Calculated properties

When the (11-2) surface of Hf3CoIrCuInSb2 (Pm) is calculated with DFT-r2SCAN, the surface energy σ is 1.0 J/m2.